Simulation summary

| crystal | space group | theory | computed VBM–CBM gap [eV] |
|---|---|---|---|
| PbBaPI | Pmm2, #25 | HSE06 | 0.5 |